Simulation summary

TaW4Mo5 in P4/mmm, (101) slab, 9.3 Å thick film | r²SCAN (remark: doubtful) | density of states within about 0.2 eV of the Fermi energy: 0.730 states/eV per atom
LaScIn in P4/nmm | MS-PBEl | density of states within about 0.2 eV of the Fermi energy: 1.523 states/eV per atom
Rb2LaOsO6 in Fm-3m, (110) slab, 9.0 Å thick film | r²SCAN | density of states within about 0.2 eV of the Fermi energy: 0.434 states/eV per atom
rutile molybdenum dioxide in P42/mnm, (110) slab, 3.5 Å thick film | r²SCAN | density of states within about 0.2 eV of the Fermi energy: 0.769 states/eV per atom
VSnO4 in I41md, (110) slab, 13.9 Å thick film | r²SCAN | density of states within about 0.2 eV of the Fermi energy: 0.179 states/eV per atom | spin polarization near the Fermi level: 99.62 % | maximum atom-resolved spin moment: 1.069 μ_B
Sc2RuZn2 in I4/mmm | r²SCAN (remark: doubtful) | density of states within about 0.2 eV of the Fermi energy: 0.279 states/eV per atom
RhPt2B in Pmmn | SG4 | density of states within about 0.2 eV of the Fermi energy: 0.700 states/eV per atom
Zr3RhPd2Al3 in P-62m, (10-10) slab, 12.4 Å thick film | r2SCAN+rVV10 | density of states within about 0.2 eV of the Fermi energy: 0.670 states/eV per atom